Compound  Symmetry  Case  Theory  Remark  Result  experimental value
dissociation of Mo(CO)4* into Mo(CO)3* and CO* on Mo/N-terminated β-Mo2N(001)  -  -  harmonic transition-state theory on r2SCAN+rVV10//rev-vdW-DF2  the same calculation in rev-vdW-DF2 missed its lab check on barriers; a bond is so stretched that an adsorbate may be little more than its pieces; a ligand is bound by another atom than usual; the saddle has no imaginary mode on a rigid slab  log10 of the forward rate constant in s⁻¹ (200 °C) 7.7; log10 of the forward rate constant in s⁻¹ (300 °C) 8.6; log10 of the forward rate constant in s⁻¹ (400 °C) 9.2  -
gaseous Ni(EtCp)(OH)⁻  -  doublet, anion of: (ethylcyclopentadienyl)(hydroxo)nickel  ωB97X-D3(BJ)  -  Hirshfeld charge on the Ni atom 0.03 e; Hirshfeld charge on the ethylcyclopentadienyl ligand -0.61 e; Hirshfeld charge on the hydroxo ligand -0.42 e; Hirshfeld spin population on the Ni atom 0.91; Hirshfeld spin population on the ethylcyclopentadienyl ligand 0.04; Hirshfeld spin population on the hydroxo ligand 0.05  -
initially bare Si0.5Ge0.5(100), with buckled dimers (p(2×2)), after adsorbing 4.9 HCl per nm²  -  in-plane supercell area: 1.23 nm2  r2SCAN+rVV10  a rebuilt layer, which a real surface needn't reach; one random arrangement of the alloy  mean Bader charge (added Cl bonded to 1 Si) -0.77 e; mean Cl-Si bond length (added Cl bonded to 1 Si) 2.058 Å  -
amorphous silicon oxycarbide with 9% C and no H (modelled as Si42C10O64)  -  one Xe atom, at one cell's bottleneck, in a ring of 10 Si, 1 C and 9 O atoms, centred 2 Å from the nearest atom of the undisturbed glass, closest contact Xe to O 2.75 Å, at the transition state  r2SCAN+rVV10  the glass is a bond-switching model  Bader charge of Xe 0.07 e; largest displacement of an atom of the glass 0.80 Å; strain energy of the glass 1.21 eV  -
amorphous Si3N4 with 4.3×10¹⁴ cm⁻² NH2 and 4.3×10¹⁴ cm⁻² NH  -  MoO2Br2 adsorbed on a full inhibitor layer of acetylacetone (enol) (bound by Hacac + NH2* → C5H7O2* + NH3; 3.4 per nm²), less one molecule per cell,, 1.16 nm² periodic slab model  r2SCAN+rVV10  not checked against measurements; one patch of a glass that a learned potential made; the slab has a lower form  molecular adsorption energy (negative if bound) -1.01 eV  -
decomposition of *COH to *OH and *C on O-modified Ru(0001) (O adatom coverage 9.8 nm⁻²)  -  periodic surface cell of 1.02 square nanometres  optB88-vdW//rev-vdW-DF2  not checked against measurements  reaction energy (each species adsorbed separately) 1.12 eV  -
InGaZnO4 (IGZO)  P2/m  Ag replacing Ga, Ga and Zn ordered in rows, charge 0, atom: O with 1 Ag at 1.99 Å and 3 In at 2.23 to 2.26 Å, 2.0 Å from the defect  r2SCAN ΔSCF  such values missed their lab check; less sure, as charge may have moved towards the hole  core-level O 1s binding-energy shift (relative to the same site in the perfect crystal) 0.15 eV; core-level O 1s binding-energy shift (relative to the mean over O's sites in the perfect crystal) 0.05 eV; final-state (screening) part of the O 1s shift (relative to the same site in the perfect crystal) -0.57 eV  -
CoSi2 (cobalt disilicide)  Fm-3m  (331) face, outer planes as cut: Si/Si/Co/Si at depths of 0.0/0.6/0.9/1.2 Å  rev-vdW-DF2  not checked against measurements  work function 5.30 eV  CoSi2 (Fm-3m): work function = 4.4 eV (approximate mid-value of reported values)
amorphous WO3 with 4.1 OH per nm² (a model of tungsten's native oxide), carrying the product of Mo(CO)6 → Mo(CO)5* + CO  -  H2 adsorbed, 1.46 nm² cell  r2SCAN+rVV10  one patch of a glass that a learned potential made; the precursor's own reaction is doubtful  shortest distance from the molecule's H to the surface's H 2.43 Å; net Bader charge of the adsorbed molecule 0.01 e  -
the reaction CHNH* → HCN* + H* on Si-terminated C54-TiSi2(111)  -  -  harmonic transition-state theory on optB88-vdW//rev-vdW-DF2  the same calculation in rev-vdW-DF2 missed its lab check on barriers  log10 of the forward rate constant in s⁻¹ (200 °C) 2.3; log10 of the forward rate constant in s⁻¹ (300 °C) 4.2; log10 of the forward rate constant in s⁻¹ (400 °C) 5.6; log10 of the backward rate constant in s⁻¹ (300 °C, per site at unit coverages) 4.7  -
HfO2  Pca21  interstitial H, net spin 0 μB at charge +1 and 1 μB at charge 0  HISS  one charge is never the lowest (negative U); from an extrapolated curve; such barriers missed their lab check, and real ones can be far lower  classical capture barrier from the configuration-coordinate curves (electron capture at charge +1) 0.10 eV; Marcus capture barrier (electron capture at charge +1) 0.12 eV  -
gaseous Mo(C4H6)(CO)4⁺  -  doublet, cation of: (butadiene)tetracarbonylmolybdenum  ωB97X-D3(BJ)  -  lowest Hirshfeld spin population on one carbonyl ligand 0.00; highest Hirshfeld spin population on one carbonyl ligand 0.11  -
natively oxidised molybdenum (modelled by amorphous MoO3 with 4.1 OH per square nanometre) against amorphous SiO2 with 4.1 OH per square nanometre  -  initial uptake of tricarbonyl(trimethylenemethane)ruthenium after the inhibitor 3-hexyne (100 Pa; a full layer wherever it stays), under 10 Pa of precursor  transition-state theory on optB88-vdW//r2SCAN+rVV10 (no better than guessing on published processes)  r2SCAN+rVV10 missed its lab check on sticking probabilities; first steps on ideal surfaces, not a film's selectivity; one patch of a glass that a learned potential made; the reference surface relaxed to a lower form; the slab has a lower form; this approach missed its lab check on selectivity; uptake on oxidised Mo is rough  log10 of the uptake rate on oxidised Mo over that on SiO2 (150 °C) -14.1  -
N6Ta5  P63/mcm  Cu in an interstitial position  RPBE on r2SCAN geometries  not checked against measurements  solution energy (against bulk Cu) 2.95 eV  -
gaseous hexafluorobutadiene (C4F6)  -  C atom (bonded to 2 C and F; one of 2 alike), isolated-molecule calculation  RPBE ΔSCF on r2SCAN+rVV10 geometries  -  core-level C 1s binding energy (from the vacuum level, calibrated to one measured line) 293.85 eV; core-level C 1s binding-energy shift (relative to C bonded to 4 H in gaseous CH4) 3.01 eV  -
SiF adsorbed on Rh(111)  -  periodic surface cell of 1.01 square nanometres  optB88-vdW//rev-vdW-DF2  -  mean formation energy per adsorbate (1.0 per nm², against HF(g), SiH4(g) and H2(g)) -3.08 eV; mean formation energy per adsorbate (4.0 per nm², against HF(g), SiH4(g) and H2(g)) -3.08 eV; mean formation energy per adsorbate (6.0 per nm², against HF(g), SiH4(g) and H2(g)) -3.07 eV; mean formation energy per adsorbate (7.9 per nm², against HF(g), SiH4(g) and H2(g)) -3.04 eV; mean formation energy per adsorbate (9.9 per nm², against HF(g), SiH4(g) and H2(g)) -2.83 eV; mean formation energy per adsorbate (12.9 per nm², against HF(g), SiH4(g) and H2(g)) -2.38 eV  -